transition-state theory with Eckart tunneling on r²SCAN-D4//ωB97X-D3(BJ) run on the gas-phase abstraction Ir(EtCp)(CO)2 + CH3 → Ir(cyclo[C(CHCH3)CHCHCHCH])(CO)2 + CH4 (remark: not checked against measurements) finished: log10 of the rate constant in cm³ molecule⁻¹ s⁻¹ (100 °C, high-pressure limit) = -15.7, log10 of the rate constant in cm³ molecule⁻¹ s⁻¹ (200 °C, high-pressure limit) = -15.2, log10 of the rate constant in cm³ molecule⁻¹ s⁻¹ (300 °C, high-pressure limit) = -14.9, log10 of the rate constant in cm³ molecule⁻¹ s⁻¹ (400 °C, high-pressure limit) = -14.6
r²SCAN ΔSCF on r²SCAN+rVV10 geometries run on bare Mo(110), B atom (in B2H5; bonded to 4 H and B) of the adsorbed product of the step B2H6 → H* + B2H5* (B2H6 dissociates at its B-H bond), coverage 0.89 per nm² (remark: not checked against measurements; the product may have lower forms) finished: core-level B 1s binding-energy shift (relative to B bonded to 4 H and B in gaseous B2H6, after adding the adsorbate-free surface's work function) = -3.60 eV, initial-state part of the B 1s shift (relative to B bonded to 4 H and B in gaseous B2H6, after adding the adsorbate-free surface's work function) = -0.12 eV, final-state (screening) part of the B 1s shift (relative to B bonded to 4 H and B in gaseous B2H6, after adding the adsorbate-free surface's work function) = -3.48 eV
rev-vdW-DF2 run on CH4 adsorbed on bare Cu(110), coverage 0.93 per nm², intact (remark: the same calculation in r2SCAN+rVV10 missed its lab check) finished: adsorption energy (negative if bound) = -0.11 eV
r²SCAN+rVV10 run on (0001) face of beta-Si3N4 carrying 6.0 NH2 and 6.0 NH groups per square nanometer, etch step (*N)2(*NH)Si(SH) + HF(g) → (*N)2(*NH)SiF + H2S(g) (HF replacing SH), supercell cross-section 1.50 nm² (remark: not checked against measurements) finished: adsorption energy before reaction (negative if bound) = -0.75 eV
transition-state theory with Eckart tunneling on PW6B95-D3(BJ)//ωB97X-D3(BJ) run on gas-phase oxygen transfer Rh(hfac)(CO) + N2O → RhO(hfac)(CO) + N2, hfac: hexafluoroacetylacetonate (remark: the same calculation in ωB97M-V missed its lab check on rates; needs a change of spin, so may be far slower; a far lower saddle may exist) finished: log10 of the rate constant in cm³ molecule⁻¹ s⁻¹ (100 °C, singlet path, high-pressure limit) = -22.2, log10 of the rate constant in cm³ molecule⁻¹ s⁻¹ (200 °C, singlet path, high-pressure limit) = -20.3, log10 of the rate constant in cm³ molecule⁻¹ s⁻¹ (300 °C, singlet path, high-pressure limit) = -19.1, log10 of the rate constant in cm³ molecule⁻¹ s⁻¹ (400 °C, singlet path, high-pressure limit) = -18.1
ωB97M-V//ωB97X-D3(BJ) run on vapor-phase oxidative addition (OA) step Pt(CH3)2(CO)2 + CH4 → PtH(CH3)3(CO)2 finished: Eckart tunneling factor at the highest transition state (100 °C) = 2, Eckart tunneling factor at the highest transition state (200 °C) = 1.5, Eckart tunneling factor at the highest transition state (300 °C) = 1.3, Eckart tunneling factor at the highest transition state (400 °C) = 1.2
r2SCAN run on a-InGaO (In:Ga = 1:1), O atom (neighbours Ga at 1.89 Å (which has 4 O), Ga at 2.15 Å (5 O), In at 2.22 Å (5 O), In at 2.38 Å (4 O); 2.68 Å from the defect) at interstitial H (charge -1; as H on metal; nearest metals Ga at 1.7 Å, In at 1.8 Å, Ga at 2.7 Å, In at 3.1 Å and Ga at 3.3 Å) (remark: not checked against measurements; a learned potential made the glass; usually not the lowest form at this charge; includes a lasting rearrangement of the glass; without the cell's charged background, about 0.2 eV higher per unit of positive charge; with the core hole its sign may differ) finished: initial-state O 1s binding-energy shift (relative to its element's mean in the defect-free film) = 0.75 eV, initial-state O 1s binding-energy shift (relative to the same atom without the defect) = 0.76 eV
LAK on r²SCAN geometries run on amorphous multicomponent oxide with In, Ga and Zn cations in a mole ratio of 3:1:1, O atom (bonded to 1 In and 2 Ga; 3.88 Å from the defect) at an O vacancy (charge +2; the missing O was bonded to 1 In and 2 Ga; nearest metals Ga at 2.1 Å, Ga at 2.2 Å, In at 2.8 Å, In at 3.4 Å and In at 3.5 Å) (remark: such values missed their lab check; a learned potential made the glass) finished: quadrupole coupling C_Q of ¹⁷O = 4.13 MHz
r2SCAN run on CdTe (F-43m) with As on 3.12% of the Te sites (4.5×10²⁰ cm⁻³), periodic array of neutral dopants, at the undoped r2SCAN+rVV10 lattice, no spin-orbit coupling (remark: not checked against measurements) finished: number of free holes per dopant = 1
PBE0-D3(BJ)/SMD//B3LYP-D4 run on aqueous cleavage of the Si-O bond of Si(OH)3-OSO2OH (a cluster model of SiO2 in sulfuric acid) by water (helped by NH3), associative attack at 1 molar etchant, with 3 more water molecules included explicitly (remark: this method missed its lab check; the change with temperature is unreliable) finished: log10 of the Eyring rate per bond in s⁻¹ (80 °C, 1 mol/L of etchant) = 7.3
HSE06 run on MgZnSe2 (P-4m2), interstitial Si, an ordered alloy (remark: a lower state may be missing; a charge may not be stable; this method missed its lab check on levels) finished: zero phonon line (hole capture at charge +1) = 1.59 eV, relaxation energy (hole capture at charge +1) = 1.18 eV, mean phonon energy (hole capture at charge +1) = 18 meV, lower bound on the Huang Rhys factor (hole capture at charge +1) = 65.4, classical barrier to nonradiative capture (hole capture at charge +1) = 0.03 eV
r²SCAN-D4//ωB97X-D3(BJ) run on reactant complex of the gas-phase abstraction W((CH3)3CN)2(N(CH3)2)2 + CH3 → W((CH3)3CN)2(CH3NCH2)(N(CH3)2) + CH4, spin doublet (remark: not checked against measurements) finished: enthalpy at 298 K relative to the separated reactants = -8.3 kJ/mol
RPBE ΔSCF on r²SCAN+rVV10 geometries run on clean Ru(0001), C atom (in C14H18Ru; bonded to 3 H and C; one of 2 alike) of reacted Ru(EtCp)2 (rearranged), adsorbed at a surface density of 0.99 × 10¹⁴ per cm² (remark: not checked against measurements; other products may be lower; the hole is probably overscreened in this small cell; a charge-transfer final state, so the main line may lie higher) finished: core-level C 1s binding-energy shift (relative to C bonded to 3 H and C in gaseous Ru(EtCp)2, after adding the adsorbate-free surface's work function) = 0.12 eV
LDA on r²SCAN+rVV10 geometries run on a shorted capacitor of wurtzite Al0.67Sc0.33N (0001) on Pt(111) and under W-ended WN(0001), 8 cation planes thick, ordered alloy with zigzag chains of the rarer cation, fcc Pt and NiAs-type WN strained to fit the film, abrupt single-domain model, polarized toward the top interface (remark: not checked against measurements) finished: out-of-plane electric field in the film (negative if it opposes the polarization) = -1.8 MV/cm
RPBE run on Ru segregant at the N-terminated Ir(111)/TiN(111) coincidence interface, areal solute density 1/1.02 nm⁻², commensurate 16:13 surface cells, θ = 13.9°, ε(TiN) = 0.8%, 0.8% (remark: the same calculation in r2SCAN missed its lab check; an idealized interface, with no sites tried inside the TiN) finished: Rice-Wang change in the work of separation per solute atom (negative if embrittling) (solute on the TiN fracture surface) = 1.12 eV
HSE06 ΔSCF on r²SCAN+rVV10 geometries run on amorphous HfO2 with 6.7 F atoms/nm², surface Hf atom (bonded to 5 F and O, and to O of the adsorbate; 1.8 Å below the adsorbate-free surface's top heavy atom) beside intact adsorbed H2O2, adsorbed at a surface density of 0.84 × 10¹⁴ per cm² (remark: its lab check passed, but had no case like this; one small patch, and a learned potential made the glass; the surface is metastable, as it has a lower form; its calibration, in a metal, may not carry over; a bond of the surface opens; less sure for a transition metal in a compound) finished: core-level Hf 4f7/2 binding energy (from the vacuum level of the adsorbate-free surface, calibrated to one measured line) = 23.41 eV
r²SCAN+rVV10 run on hydroxylated α-cristobalite SiO2(101) (single silanols, 4.9 OH/nm²), gain peak (mostly the symmetric C-H stretch of CH2 bonded to two C) in the infrared difference spectrum (after less before, reacting groups only, field normal to the surface, 20 cm-1 line width) of the step Ru(chd)(CO)3 → Ru(chd)(CO)2* + CO (chd = 1,3-cyclohexadiene), supercell cross-section 1.6 nm² (remark: such values missed their lab check in r2SCAN+rVV10; the product may have lower forms) finished: harmonic wavenumber = 2999 cm-1
ωB97M-V/C-PCM//B3LYP-D4 run on F⁻(aq) with NH4⁺(aq) cleaving the Si-Si bond of Si(OH)F-Si on an edge of a ten-atom silicon cluster capped with H modelling a (100) surface, associative mechanism, 3 additional explicit waters, preformed etchant complex at 1 mol/L (remark: this method missed its lab check) finished: Gibbs energy of the reactant complex relative to the separated reactants (25 °C) = 15.5 kJ/mol, Gibbs energy of the first intermediate relative to the separated reactants (adduct, 25 °C) = 1.6 kJ/mol, Gibbs energy of the second transition state relative to the separated reactants (Si-Si breaks, 25 °C) = 21.4 kJ/mol, Gibbs energy of the second intermediate relative to the separated reactants (with the bond broken and a new group on the center, 25 °C) = 20.2 kJ/mol, Gibbs energy of the third transition state relative to the separated reactants (H transfer, 25 °C) = 20.0 kJ/mol, Gibbs energy of the product complex relative to the separated reactants (25 °C) = -71.6 kJ/mol
r²SCAN+rVV10 run on initially bare NbN(100), after adsorbing 1.3 H per nm², 0.78 nm² cell (remark: from a provisional projection) finished: mean ICOHP of the intact back bonds to N before the modification (surface Nb bonded to 1 H of the added atoms) = -3.76 eV, mean ICOHP of the intact back bonds to N after the modification (surface Nb bonded to 1 H of the added atoms) = -3.30 eV
HSE06 (relaxed in HSE06) run on F-doped amorphous In-Zn-O (one F_O, In:Zn = 1:2), on a host O site, original nearest neighbours Zn (2.02 Å), Zn (2.04 Å), In (2.09 Å) and In (2.16 Å) (remark: a learned potential made the glass; not checked against measurements; one site in one model) finished: Fermi level, counted upwards from the conduction band minimum, at which the ion takes two electrons and parts into a neutral O vacancy and a distant ion (charge +1) = 0.69 eV
PBEsol + Landauer transport run on Σ11 (113)[1-10] symmetric tilt grain boundary in L1₂ Al3Sc with Ti at the Al site, areal solute density 1.81 atoms/nm² (remark: the same calculation in r2SCAN missed its lab check on pure metals' clean boundaries; the functionals differ widely on the added resistance; what a magnetic solute adds depends strongly on the functional; the functionals differ on the solute's moment; may not be converged) finished: specific resistance of one spin channel alone (spin up) = 3.31 fΩ m², specific resistance of one spin channel alone (spin down) = 3.36 fΩ m²
HSE06 at r²SCAN's lattice run on α-aluminum oxide (R-3c), defect pair of silicon incorporated on the aluminum sublattice and lanthanum incorporated on the aluminum sublattice, q = -1, point group C1 finished: mean distance from Si to 3 O neighbours (for the defect's Si) = 1.698 Å
r2SCAN run on RuTi (Pm-3m), vacancy-mediated migration of potassium, at a Ti lattice site with a paired Ti vacancy, rich limits bounded by the pure elements or by spontaneously forming vacancies, no competing compounds included (remark: this method missed its lab check; may not be converged with the cell's size; an upper bound; diffusion in real samples may be far faster) finished: activation energy of diffusion with equilibrium vacancies (Ru-rich) = 4.64 eV, activation energy of diffusion with equilibrium vacancies (Ti-rich) = 6.34 eV
r²SCAN+rVV10 run on polar orthorhombic (Pca21) ZrO2 with N on 3.12% of the anion sites and compensating vacancies on 1.56% of the O sites, clamped to the polar phase's (001) plane at -2% biaxial strain, in its own lowest orientation, Zr32O61N2 cell (remark: not checked against measurements) finished: energy relative to the polar Pca21 film = -26.3 meV per formula unit
r²SCAN on r²SCAN+rVV10 geometries run on clean bixbyite In2O3(111) surface, surface In atom (bonded to 5 O, and to Cl of the adsorbate; 0.8 Å below the adsorbate-free surface's top heavy atom; one of 2 alike) beside reacted SiH2Cl2 (split into ClH2Si (on O) and Cl (on In)), adsorbed at a surface density of 0.56 × 10¹⁴ per cm² (remark: other products may be lower) finished: Bader charge of In (ground state) = 1.90 e, Bader charge of In (with the core hole, counting its charge) = 2.31 e, range of the initial-state In 3d5/2 shifts over the like atoms (highest less lowest) = 0.26 eV
PBEsol ΔSCF on r²SCAN+rVV10 geometries run on partially F-terminated AlN(0001) (three F to every four top Al atoms), Al atom (bonded to 3 C, and to F of the surface) of intact adsorbed AlMe3, adsorbed at a surface density of 1.00 × 10¹⁴ per cm² (remark: not checked against measurements; the slab has an unscreened polarization field; a bond of the surface opens) finished: core-level Al 2p3/2 binding-energy shift (relative to Al bonded to 3 C in gaseous AlMe3) = 1.29 eV
r²SCAN+rVV10 run on SnF4(001), ligand transfer F* + Ga(CH3)3 → CH3* + GaF(CH3)2, which hands CH3 to a top Sn atom (originally bonded to 6 F), 1.65 nm² cell (remark: not checked against measurements) finished: energy of the most strongly bound state found (relative to the separated reactants) = -2.56 eV, reaction energy (from the most strongly bound state found to the separated products) = 1.33 eV
r2SCAN run on O vacancy near the o-HfO2(100)/a-SiO2 interface, d = 3.0 Å from interface 1 into a-SiO2, local coordination 2 × Si (remark: one site in one model; a metastable level in HSE06; the same calculation in HSE06 missed its lab check) finished: transition level above valence band of orthorhombic HfO2 (+2/+1) = 1.80 eV, transition level above valence band of orthorhombic HfO2 (+1/0) = 1.11 eV
HSE06 run on diamond-cubic Ge (Fd-3m), Cu on Ge's site, at the measured lattice, charge -2, spin 1/2, about Cs symmetry, nucleus: Cu with 4 Ge at 2.30 to 2.35 Å, part of the defect, 2.35 Å from the atom with the most spin (remark: transition-metal guests' couplings missed their lab check; probably depends on the cell's size; sensitive to the k-mesh; much of the isotropic part may be the PAW potential's error; rough, as it's sensitive to the k-mesh; the orbital term is left out, and may be large) finished: isotropic ⁶³Cu hyperfine coupling a = -39.2 MHz
ωB97M-V/SMD//B3LYP-D4 run on the aqueous cleavage of the Si-N bond of Si(OH)2F-NHSiH3 (a cluster model of silicon nitride) by HF with H3PO4, 3 further explicit waters, etchant at 1 mol/L, its parts already together, associative path (remark: this method missed its lab check) finished: electronic energy of the third intermediate relative to the separated reactants (adduct) = -100.9 kJ/mol, electronic energy of the fourth transition state relative to the separated reactants (Si-N breaks) = -69.3 kJ/mol, electronic energy of the product complex relative to the separated reactants = -111.5 kJ/mol
harmonic transition-state theory on r²SCAN+rVV10//rev-vdW-DF2 run on dissociation of TaI5* into TaI4* and I* on the Si-terminated TaSi2(10-12) surface precovered with 11.8 Si atoms/nm², cell cross-section 1.53 nm^2 (remark: the same calculation in rev-vdW-DF2 missed its lab check on clean surfaces' barriers; the saddle has no imaginary mode on a rigid slab; may be too fast, as any rise to the separated fragments isn't counted) finished: log10 of the reaction probability per collision from the gas (300 °C) = 0.0
HSE06 on r²SCAN+rVV10 geometries run on unsupported 8-cation-layer (101) slab cleaved from ferroelectric o-Hf0.5Zr0.5O2 (Pca21), polar axis c, Hf and Zr in alternate planes, with 1 × (3 O replaced by 2 N) on each face per 37 Å² cell, faces named by its polarization as cut (remark: not checked against measurements; the film left that phase as it relaxed, and what it became depends on the search; the bare film is only metastable) finished: energy change from the bare film (per 3 O replaced by 2 N, taking up NH3 and giving off H2O, negative if favorable) = 3.553 eV